DFT results

KNaAu2H6 [Cmme] by r²SCAN → average volume per atom 13.1 Å³ per atom
Ag2GaSe2I [Cc] by r2SCAN+rVV10 → crystallographic density Dx 6.14 g/cm³, energy relative to competing phases 54 meV per atom, cohesion energy 3.08 eV atom⁻¹
Mg2Ag2In [I4mm], no spin by r²SCAN → formation energy -0.16 eV atom⁻¹
α-tetraphosphorus tetrasulfide by r2SCAN+rVV10 → calculated Kane energy EP of the lowest direct interband transition 0.00 eV